First-principles data

DFT-HSE06 gives B1 In2 N1 P2 in Cm (-1.5% uniaxial strain along [001]) a softest optical mode frequency at q = 0 (negative if unstable) of 83.08 cm-1.

MACE-MPA-0 (machine-learned potential) gives ordered Cd0.75Zn0.25Se0.75Te0.25 in Cm (+0.75% uniaxial strain along [100]) a softest optical mode frequency at q = 0 (negative if unstable) of 33.12 cm-1.

DFT-r2SCAN predicts that Al6 As2 P1 Sb3 in P3m1 has a softest optical mode frequency at q = 0 (negative if unstable) of 37.54 cm-1, a mean phonon thermal conductivity κph at a temperature of 300 K of 28.07 W/(m·K), a κ_lat ⊥ c at 300 K of 34.02 W/(m·K) and a directionally averaged lattice thermal conductivity at 300 K without isotope scattering of 28.48 W/(m·K).

MACE-MPA-0 (machine-learned potential) predicts that Mg1 Se2 Sn4 Te3 in R3m (on the lattice of Pb4MgSe2Te3) has a softest optical mode frequency at q = 0 (negative if unstable) of 13.31 cm-1.

rVV10 gives As2 S6 Ti1 in R3 (+1.5% biaxial strain in the (0001) plane, other dimensions held) a softest optical mode frequency at q = 0 (negative if unstable) of 85.47 cm-1.

MACE-MPA-0 (machine-learned potential) gives In5GaP4Sb2 in C222 (+1% uniaxial strain along [010], other dimensions held) a softest optical mode frequency at q = 0 (negative if unstable) of 46.56 cm-1.

WC gives Ba2 Cu1 F2 O2 in I4/mmm a softest optical mode frequency at q = 0 (negative if unstable) of 87.86 cm-1.

Tersoff (force field) gives silicon carbide in P3m1 (+1.5% biaxial strain in the (11-20) plane) a softest optical mode frequency at q = 0 (negative if unstable) of 192.1 cm-1.

PET-OMat-S (machine-learned potential) predicts that C1 Cr1 N1 Ti1 in R3m (at 7.5 GPa) has a softest optical mode frequency at q = 0 (negative if unstable) of 142.8 cm-1.

MACE-MPA-0 (machine-learned potential) predicts that ordered Sn0.25Si0.75 in R-3m has a softest optical mode frequency at q = 0 (negative if unstable) of 51.42 cm-1.

r2SCAN+D3(BJ)-ATM predicts that Au1 La2 Li1 O2 Se2 in P-4m2 (+1.6% biaxial strain in the (001) plane) has a softest optical mode frequency at q = 0 (negative if unstable) of 20.55 cm-1, a mean clamped-ion dielectric constant of 6.885 and a static refractive index n(0) averaged over directions of 2.624.

DFT-r2SCAN predicts that ordered HfTa0.5Nb0.5Ge in Immm (+3% shear strain between [001] and [010]) has a softest optical mode frequency at q = 0 (negative if unstable) of 91.87 cm-1.